DFT results

crystal; case; method; remark; segregation energy at the most stable site, relative to the most stable site in bulk Ir (negative = bound) [eV]
C in fcc Ir (at the Σ5 (001) twist GB); with 1.35 solute atoms per square nanometre; RPBE; the same calculation in r2SCAN missed its lab check; -1.03